When CoPtNi in Imm2 is calculated with EAM (force field), the V/N is 12 Å³ per atom. When B3As2N in Cmc21 is calculated with DFT-PBEsol, the computed energy band gap is 1.6 eV. We ran PET-OMAD-S (machine-learned potential) on YPbPSe in P4/mmm and found that its V/N is 25 Å³ per atom. We ran DFT-PBE on the (100) surface of LaIrNiAs2 in P4/nmm (8.7 Å film) and found that its workfunction is 4.0 eV.